Computed values

H-LaBO3 (space group P21/m), (001) surface, ending in 2 O over La, from the bulk band edges; DFT-r2SCAN; valence band maximum below the vacuum level 5.76 eV
cubic AgCu7 (space group Fm-3m), (110) surface, half a layer of Cu termination above Cu3Ag; DFT-r2SCAN; Cu surface-atom displacement along the outward normal, referenced to the slab center -0.25 Å
BaNb2O6 (space group Pbam), (010) surface, ending in half a plane of Ba over O; DFT-r2SCAN; E_surf 0.78 J/m^2
hexagonal IrTa3Zr2 (space group P63/mmc), (0001) surface, half a layer of Ir termination above Zr; DFT-r2SCAN; E_surf 2.89 J/m^2
hexagonal Zr2N2Se (space group P63/mmc), H interstitial (H_i); r²SCAN with HSE06 band edges (remark: further charges may be stable); transition level ε(1+/1−) measured from the VBM 1.07 eV; transition level ε(1+/1−) measured down from the CBM 0.09 eV
hexagonal CuY3SiS7 (space group P63), S vacancy (V_S), 6c position, (x, y, z) = (0.11, 0.58, 0.74), growth chemical potentials minimizing the defect's E_form; r²SCAN with HSE06 band edges (remark: further charges may be stable); E_f(q = +2, EF = E_VBM) -0.94 eV; E_f(q = +1, EF = E_VBM) 0.69 eV; E_f(q = 0, EF = E_VBM) 1.68 eV
cubic Laves phase LaAl2 (space group Fd-3m), (100) surface, ending in half a plane of La over 2 Al; DFT-r2SCAN; E_surf 1.29 J/m^2
SrSnGeO5 (space group C2/c), (110) surface, ending in O over Sr, from the bulk band edges; DFT-HSE06; electron affinity 4.12 eV
wurtzite beryllium oxide (space group P63mc), H–vacancy complex (H_i–V_O); DFT-HSE06 (remark: the atom fills the vacancy); binding energy Eb (energy released on pairing) for Fermi level in the middle of the gap 3.86 eV
monoclinic MgSr2TeO6 (space group C2/m); r²SCAN with HSE06 band edges; n-type pinning energy below the conduction band minimum 0.61 eV
CaWO4 (space group I41/a), Nb on W's site; DD-RSH-CAM (remark: further charges may be stable); transition level ε(1+/0) measured from the VBM 2.39 eV; transition level ε(1+/0) measured down from the CBM 4.95 eV; transition level ε(0/1−) measured from the VBM 2.48 eV; transition level ε(0/1−) measured down from the CBM 4.85 eV
antiperovskite K₃OI, substitutional Tm on the K site; DD-RSH-CAM (remark: further charges may be stable; 4f levels left out); transition level ε(2+/1+) measured from the VBM 2.84 eV; transition level ε(2+/1+) measured down from the CBM 1.40 eV; transition level ε(1+/0) measured from the VBM 3.11 eV; transition level ε(1+/0) measured down from the CBM 1.12 eV